Within DFT (PBEsol), neutral antisite Ru on the Al sublattice (Ru_Al) in MgNbRuAl (space group F-43m, cubic) (32-atom cell, chemical potentials of the pure elements) is found to have an E_f of 3.51 eV.

An In-for-Al substitution (In_Al) in Ni₄AlGe (space group Pmc2₁, orthorhombic) (1-in-4 replacement) was studied in PET-OMat-S (machine-learned potential), where its substitution energy E_sub equals 1.65 eV.

Within optB86b-vdW, a Ni-for-Zn substitution (Ni_Zn) in Zn₂AlTe₄ (space group P-42m, tetragonal) (1-in-8 replacement) is found to have a DOS near EF (about ±0.4 eV) of 0.531 states/eV per atom.

Within DFT (r2SCAN), a (001) thin film of La₃RhSe₂ (thickness: approx. 9 Å, indexing: ordered cell, substitution: S for outermost Se) is found to have a work function φ of 2.33 eV.

Within DFT (r2SCAN), the CaPt₂AlSi(100) surface (space group P4/nmm, tetragonal) (4.1 Å thin film) (remark: doubtful) is found to have a DOS near EF (about ±0.2 eV) of 0.355 states/eV per atom.

Within hybrid DFT (HSE06), a (101) thin film of LaPdBi₂ (thickness: approx. 8 Å, indexing: ordered cell, substitution: Sb for outermost Bi) is found to have a calculated E_gap of 0.00 eV.

The (001) surface of AgInSn3 (space group C2/m) (17.4 Å film) was studied in v2-sregTM, where its work function φ equals 4.11 eV.

A Sb-for-Sn substitution (Sb_Sn) (site 2 of 3) in ordered Sn₀.₆Ge₀.₄ (space group F222, orthorhombic) (1-in-18 replacement) was studied in DFT-LDA, where its DOS near EF (about ±0.4 eV) equals 0.183 states/eV per atom.

Within DFT (PBEsol), the Cu₂HgIn₂S₅(010) surface (space group Cm, monoclinic) (5.9 Å thin film) is found to have a γ_surf of 0.54 J/m2.

A F-for-N substitution (F_N) (site 2 of 3) in Nb₃CN₂ (space group P-6m2, hexagonal) (1-in-16 replacement) was studied in r²SCAN+D3(BJ), where its DOS near EF (about ±0.4 eV) equals 0.310 states/eV per atom.

Within HSE12s, the BeZnS₂(010) surface (space group Pmn2₁, orthorhombic) (14.5 Å thin film) is found to have an EA of 2.76 eV.

Within MS-PBEl, TiTaC₂ (space group P-3m1, trigonal) is found to have a DOS near EF (about ±0.4 eV) of 0.255 states/eV per atom.

A Tc-for-Ru substitution (Tc_Ru) in FeSi-type RuSi (space group P2₁3, cubic) (1-in-16 replacement) was studied in r²SCAN+D3(BJ), where its substitution energy E_sub equals 0.36 eV.

Within vdW-DF-C09, a sheet of LiCrBr4 (space group P2/m) (3 layers) is found to have an EA of 5.23 eV.

Hf₂Zr₄Si₃ (space group Amm2, orthorhombic) was studied in hybrid DFT (HSE06), where its V/N equals 19.4 A^3/atom.

Within hybrid DFT (HSE06), the MnAgAl₂(110) surface (space group P4/mmm, tetragonal) (3.9 Å thin film) is found to have a net spin moment of 0.96 μB per atom.